Task: estimate the MACE-MPA-0 (machine-learned potential) result for Rh2Ni [P-3m1].
Answer: elastic constant C44 112.1 GPa, ν (Hill average) 0.290, speed of sound (longitudinal, polycrystalline) 6.125 km/s, transverse sound velocity vt of the polycrystalline aggregate 3.333 km/s and elastic Debye temperature θD 467.6 K

Task: estimate the HSE06 result for a neutral missing K atom in K2Li3I5 [C2/m] (30-atom cell).
Answer: theoretical largest Eg near the Fermi energy 4.921 eV and theoretical energy gap between occupied and unoccupied states 0.000 eV

Q: What does r²SCAN give for MgCd7Si4 [P-43m] (remark: doubtful)?
A: The n at 589 nm is 4.330, the extinction coefficient κ (λ = 589 nm) is 3.369 and the n at 193 nm is 0.524.

Task: estimate the HSE06+D3(BJ) result for Sn2PtS5Se [Cm].
Answer: theoretical lowest direct band-gap energy E_dir 2.020 eV and directional harmonic mean hole mass ⟨1/mh*⟩⁻¹ 1.089 m0